{"formula": "MnFe5Al6 intermetallic", "sg": "Cmmm", "case": "(0 1 0) surface, terminated by Fe2Al2 over MnFeAl2", "xc": "r2SCAN", "direction-averaged surface stress (tensile positive) [N/m]": 3.1}
{"formula": "Sc2AsSe", "sg": "P63/mmc", "case": "(0001) surface, ending in half a plane of Se over Sc", "xc": "r2SCAN", "direction-averaged surface stress (tensile positive) [N/m]": -0.2}
{"formula": "strontium copper antimonide (SrCuSb)", "sg": "P63/mmc", "case": "(10-10) surface, terminated by Cu (out of CuSb) over Sb (out of CuSb) and 2 Sr", "xc": "r2SCAN+rVV10", "direction-averaged surface stress (tensile positive) [N/m]": -0.3}
{"formula": "YPdSn intermetallic", "sg": "Pnma", "case": "(1 0 0) surface, terminated by Y over PdSn", "xc": "r2SCAN", "direction-averaged surface stress (tensile positive) [N/m]": 0.6}
{"formula": "NbRh2 intermetallic", "sg": "Cmmm", "case": "(0 1 0) surface, terminated by half a plane of Rh over Nb", "xc": "r2SCAN", "direction-averaged surface stress (tensile positive) [N/m]": 2.9}
{"formula": "murchisite (Cr5S6)", "sg": "P-31c", "case": "(2-1-14) surface, ending in 3 S over 5 Cr", "xc": "r2SCAN", "direction-averaged surface stress (tensile positive) [N/m]": 1.6}
{"formula": "yttrium zirconium nitride (YZr2N3)", "sg": "I4/mmm", "case": "(1 0 1) surface, terminated by half a plane of Y over N", "xc": "r2SCAN", "direction-averaged surface stress (tensile positive) [N/m]": 0.8}
{"formula": "Hf3AlN", "sg": "Cmcm", "case": "(010) surface, ending in half a plane of Al over 2 Hf", "xc": "r2SCAN", "direction-averaged surface stress (tensile positive) [N/m]": 3.0}
{"formula": "Co3ZnGa2", "sg": "P4/mmm", "case": "(001) surface, ending in half a plane of Zn over Co", "xc": "r2SCAN", "direction-averaged surface stress (tensile positive) [N/m]": 2.3}
{"formula": "MnSnSb", "sg": "Fmmm", "case": "(010) surface, ending in half a plane of Sb over Sn", "xc": "r2SCAN", "direction-averaged surface stress (tensile positive) [N/m]": 0.6}
{"formula": "hafnium nitride (Hf2N)", "sg": "Pnnm", "case": "(0 1 0) surface, terminated by half a plane of N over Hf", "xc": "r2SCAN", "direction-averaged surface stress (tensile positive) [N/m]": 0.7}
{"formula": "LaMgFe2Al7 intermetallic", "sg": "Pbam", "case": "(0 1 0) surface, terminated by Al over LaAl2", "xc": "r2SCAN", "direction-averaged surface stress (tensile positive) [N/m]": 0.3}
{"formula": "CeZn3 intermetallic", "sg": "Pnma", "case": "(0 0 1) surface, terminated by Ce over Zn", "xc": "r2SCAN", "direction-averaged surface stress (tensile positive) [N/m]": 0.5}
{"formula": "CuN2H6Br(0 1 0)", "sg": "C2/c", "case": "terminated by 2 H over H2Br", "xc": "r2SCAN+rVV10", "direction-averaged surface stress (tensile positive) [N/m]": 0.2}
{"formula": "Sr3Pd4Bi4", "sg": "Immm", "case": "(100) surface, ending in Sr3Pd4Bi4 over Sr3Pd4Bi4", "xc": "r2SCAN+rVV10", "direction-averaged surface stress (tensile positive) [N/m]": 0.5}
{"formula": "K2PdAs2", "sg": "Cmcm", "case": "(110) surface, ending in K over As", "xc": "r2SCAN+rVV10", "direction-averaged surface stress (tensile positive) [N/m]": 0.2}